Simulation summary

Within r²SCAN+U, MoFeF$_6$ (P2/c) is found to have a calculated electronic band gap of 1.27 eV.

BeAgLiSiS$_4$ (I$\bar{4}$) was studied in r²SCANh, where its calculated electronic band gap equals 3.49 eV.